Calculated properties

In the lab, InVO4 (phase not stated) shows a density of 4.61 g/cm³ (crystalline phase). We ran DFT (r2SCAN) on tetragonal InVO4 (#141) and found that its density is 5.20 g/cm³, its formation energy with respect to competing phases is 61 meV/atom and its atomisation energy per atom is 5.29 eV/atom.
We ran r²SCAN+U on Cu3Sc2InO6 (P63/mcm) and found that its volume per atom is 13.1 Å3/atom.